Simulation summary

Calculations on vanadium antimonate in I4₁md with r²SCAN (remark: may be too low, without LO-TO splitting) yield a maximum phonon frequency of 764 cm-1.